DFT results

When a (10-10) slab of rhombohedral Hf6NO [R-3] (thickness t = 8.0 Å) is calculated with r2SCAN meta-GGA, the electronic DOS in a window of about ±0.2 eV centered on the Fermi energy is 0.638 states/eV per atom.

When Sc4ZrN5 [Immm] is calculated with r²SCAN+SOC, the electronic DOS in a window of about ±0.2 eV centered on the Fermi energy is 0.141 states/eV per atom.